DFT results

crystal & system & method & remark & isotropic ¹³⁹La hyperfine coupling a [MHz] & axial ¹³⁹La hyperfine coupling b (A∥ = a + 2b) [MHz] \\
\hline
A-type lanthanum sesquioxide & Zr-for-La substitution, charge 0, spin 1/2, about Cs symmetry, nucleus: La with 7 O at 2.37 to 2.95 Å, 3.57 Å from the atom with the most spin, mean of 2 alike & PBEsol on HSE06 geometries & hardly checked against measurements for such a metal; this charge is never the stable one; the isotropic part lacks core polarization & -3.48 & 4.78 \\